crystal & symmetry & method & remark & energy relative to the composition-weighted average of Ti3AlN and Ti3InN in their Pm-3m forms [meV per atom] \\
\hline
titanium aluminum indium nitride Ti12Al3InN4 & Im-3m & MACE-MPA-0 (machine-learned potential) & doubtful: the cell and its end members may not have kept one structure & 1.760 \\